Cd2Zn2Te3Se [#42] | PBE+D3 (remark: doubtful: it includes the strain energy of another functional's geometry) | energy of mixing ΔE_mix (reference states: CdZnTe2 and CdZnSe2, both in space group P-4m2): 8.307 meV/atom